{"formula": "amorphous-phase InGaZnO4", "case": "O atom (of a hydroxyl; neighbours Ga at 1.98 Å (which has 5 O), In at 2.14 Å (6 O); H at 0.988 Å; 0.99 Å from the defect) at interstitial H (charge -1; as a hydroxyl; nearest metals Ga at 2.5 Å, In at 2.6 Å, Zn at 2.8 Å, Zn at 2.9 Å and In at 3.1 Å)", "xc": "DFT (r2SCAN)", "remark": "such values missed their lab check; a learned potential made the glass; it may ionize in a larger cell; metals trap two of the electrons, and in HSE06 such forms are almost never as stable as charge +1", "quadrupole coupling C_Q of ¹⁷O [MHz]": 6.00, "field-gradient asymmetry η": 0.69}